DFT results

Within r2SCAN+rVV10, a polar o-phase (Pca21) ZrO2 (101) film with 10 layers of metal ions and vacuum on both sides (polar axis [001], no adsorbates, faces labeled by the initial (as-cut) polarization direction) (remark: not checked against measurements; the film left that phase as it relaxed, and what it became depends on the search) is found to have an excess stress per face along the cell's 5.06 Å edge (positive if tensile) of -3.49 N/m, an excess stress per face perpendicular to the cell's 5.06 Å edge (positive if tensile) of 0.99 N/m and a magnitude of the shear excess stress per face along the cell's 5.06 Å edge of 0.04 N/m. a freestanding (112)-oriented tetragonal Hf0.5Zr0.5O2 (P42/nmc) thin film with a thickness of 5 cation layers (indexed with a = 3.6 Å, b = 3.6 Å, c = 5.2 Å, alternating Hf/Zr layers, no adsorbates) was studied in r2SCAN+rVV10 (remark: not checked against measurements; the film left that phase as it relaxed, and what it became depends on the search), where its excess stress per face along the cell's 5.06 Å edge (positive if tensile) equals -2.52 N/m, its excess stress per face perpendicular to the cell's 5.06 Å edge (positive if tensile) equals 7.47 N/m and its magnitude of the shear excess stress per face along the cell's 5.06 Å edge equals 0.03 N/m.